SrCuP (#194), at the lattice parameters of BaCuP | optB88-vdW | calculated band gap 0.00 eV
Mg6HfO8 (Fm-3m) | optB88-vdW | calculated band gap 4.55 eV
Y2O2S (#15), at the lattice parameters of Bi2O2S | r²SCAN | calculated band gap 2.56 eV; vs expt.: unstrained Y2O2S (P-3m1): band gap 4.7 eV
Ga3Al2As3P2 (#8) | r²SCANh | calculated band gap 2.22 eV